DFT results

crystal, symmetry, system, theory, remark, result
LiGeSiN3, "Cc, #9", -, r2SCAN+rVV10, -, density 4.10 g/cm3; cohesive energy (E_coh) 5.03 eV per atom
TlInS2, C2/c, carriers: holes, "HSE06 with spin-orbit coupling where it matters, averaged at 300 K, over all directions", -, direction-averaged hole mass from HSE06 0.42 m₀
Zr3Si2C2 (10-12), "P63/mmc, #194", -, r²SCAN, perhaps lowered by a distortion, surface energy σ 1.65 J/m^2
Zr2MoO6, "P-1, #2", no spin, r²SCAN, -, E_f -3.05 eV per atom